Simulation summary

When I loss from adsorbed SiH2I2 to give SiH2I* and I* on the Ni/Si termination of NiSi(111) after preadsorption of 6.9 Cl atoms nm⁻² (1.16 nm² cell) is calculated with rev-vdW-DF2 (remark: the barrier may be too low, as DFT didn't follow the whole path), the iodine-silicon distance in the activated complex (bond being broken) is 3.28 Å, the magnitude of the imaginary frequency at the transition state in the rigid-slab approximation is 85 1/cm, the Q_ads^TS (Bader, net) is 0.01 e and the ZPE correction to E_a,fwd is -0.04 eV.

When the reaction SiH2I2* → SiH2I* + I* on Si-terminated tetragonal MoSi2(112) precovered with 2.4 (CH3)3CN per nm² (1.65 nm² cell) is calculated with rev-vdW-DF2, the iodine-silicon distance in the activated complex (bond being broken) is 2.58 Å, the magnitude of the imaginary frequency at the transition state in the rigid-slab approximation is 63 1/cm, the Q_ads^TS (Bader, net) is -0.21 e and the ZPE correction to E_a,fwd is -0.05 eV.

When SiHI2* → SiHI* + I* on the Sc/Si-terminated ScSi(010) surface (lattice constants c < a < b) is calculated with rev-vdW-DF2 (remark: the saddle has no imaginary mode on a rigid slab; a reactant or product has no intact minimum; further bonds break past the saddle), the iodine-silicon distance in the activated complex (bond being broken) is 2.98 Å, the Q_ads^TS (Bader, net) is -1.10 e and the ZPE correction to E_a,fwd is -0.01 eV.